Computed values

| Formula | Space group | System | Functional | Remark | Result |
|---|---|---|---|---|---|
| ScBaB2O6 | R-3 | neutral antisite Sc on the Ba sublattice, 40-atom simulation cell | r2SCAN+D3(BJ)+SOC | - | N(E) within ~0.4 eV of E_F 0.505 states/eV per atom |
| Ruddlesden–Popper Sr3Ti2O7 | I4/mmm | Si substituting for Ti, 1 in 8 | DFT (r2SCAN) | - | energy of substitution 2.00 eV |
| Mo2ZrSe4Te2 | Cm | freestanding sheet, 1 ML | HSE06+D3(BJ) | doubtful: it includes the strain energy of another functional's geometry | E_form -0.55 eV atom⁻¹ |
| Sc8C3Se4O | R-3m | S substituting for Se (site 1 of 2), 1 in 8 | hybrid DFT (HSE06) | - | N(E) within ~0.4 eV of E_F 0.236 states/eV per atom |
| ordered Sn0.25Ge0.75 | R3m | neutral Ge-site vacancy (site 4 of 6), 32-atom cell, Ge-rich growth conditions | PET-OMat-S (machine-learned potential) | - | ΔE_f 2.26 eV |
| TiLi2N2(11-20) surface | P-3m1 | 4.6 Å slab | PET-OMat-S (machine-learned potential) | - | E_surf 1.86 J m⁻² |
| AlGa2N2P(1 0 0) surface | Imm2 | 6.8 Å slab | GAM | - | E_vac − E_CBM 3.57 eV |
| Ca2SrN2(11-20) surface | P-3m1 | 5.9 Å slab | hybrid DFT (HSE06) | - | average nearest-neighbor distance 2.357 angstrom; vertical distance between the film's topmost and bottommost nuclei 4.218 angstrom; shortest interatomic distance 2.240 angstrom |
| Ta2Ba4O9 | P63/m | Zr substituting for Ta, 1-in-4 replacement | DFT (PBEsol) | - | total spin magnetic moment of the cell 1 μB; largest atomic spin magnetic moment 0.398 μB |
| LaScAl2 | P4/mmm | (110) surface, 7.5 Å film | hybrid DFT (HSE06) | - | computed band gap 0.00 eV |
| CrTi4CN4 | C2/m | - | PBEsol+DMFT | not the ground state | largest persistent d-electron local moment in the paramagnet 2.222 μB; maximum equal-time d-shell moment 2.631 μB |
| Rh12CoNi3 | P4/mmm | - | LDA (VWN) | - | N(E) within ~0.4 eV of E_F 1.550 states/eV per atom; spin polarization near E_F -0.94 %; largest atomic spin magnetic moment 1.777 μB |
| Sr2CaPd3Sb4 | P-4m2 | neutral Sb vacancy (site 2 of 3), 30-atom cell | r2SCAN+SOC | - | N(E) within ~0.4 eV of E_F 0.403 states/eV per atom |
| Cu2YBaGe2 | P-3m1 | neutral antisite Ba on the Y sublattice, 24-atom simulation cell | hybrid DFT (HSE06) | - | N(E) within ~0.4 eV of E_F 0.453 states/eV per atom |
| tetragonal WO3 | P4/ncc | Ti substituting for W, 1 in 8 | MS-PBEl | doubtful: it includes the strain energy of another functional's geometry | energy of substitution 1.30 eV |
| Al3CoRh2 | P4/mmm | neutral Co-site vacancy, 24-atom cell, chemical potentials of the pure elements | hybrid DFT (HSE06) | doubtful: it includes the strain energy of another functional's geometry | ΔE_f 1.50 eV |
| AlIn4As2Sb3(1 0 0) surface | Imm2 | 4.4 Å slab | DFT (r2SCAN) | - | average nearest-neighbor distance 2.644 angstrom; vertical distance between the film's topmost and bottommost nuclei 3.247 angstrom; shortest interatomic distance 2.388 angstrom |
| AgRbC2(1 1 0) surface | P4/mmm | 18.9 Å slab | HISS | - | computed lowest direct bandgap 3.920 eV |
| TiCu2Al | Fm-3m | Sn substituting for Al, 1 in 8 | r2SCAN+SOC | - | energy of substitution 0.99 eV |
| Ga4Rh5Mo | P4/mmm | - | N12 | - | N(E) within ~0.2 eV of E_F 0.481 states/eV per atom |
| L12 SnPt3 | - | Zn substituting for Sn, 11.1% Zn doping | BEEF-vdW | - | N(E) within ~0.4 eV of E_F 0.443 states/eV per atom |
| Sn2PbK2Se4 | C2/m | - | DFT (PBEsol) | - | E_form -0.70 eV atom⁻¹ |
| Al2CuNiRu2 | P4mm | neutral Ru-site vacancy (next to 8 Al, 1 Ni and 5 Ru), 24-atom cell, chemical potentials of the pure elements | DFT-LDA | doubtful: it includes the strain energy of another functional's geometry | ΔE_f 1.32 eV |
| In3Ga5P7As | Cm | Ge substituting for Ga (site 2 of 5), 1 in 10 | DFT (r2SCAN) | doubtful: the moment doesn't fit the electron count, so bands are partly filled on this k-mesh | total spin magnetic moment of the cell 0.556 μB; largest atomic spin magnetic moment 0.090 μB |